Crystal  Space group  Case  Method  Result
monoclinic Ni3PtSi4  Pm  -  GGA-PBE  volume 13 Å³ per atom
thortveitite-type Mn2P2O7  -  -1% biaxial strain in the (100) plane  GGA-PBE  largest spin moment on one atom 4.505 μB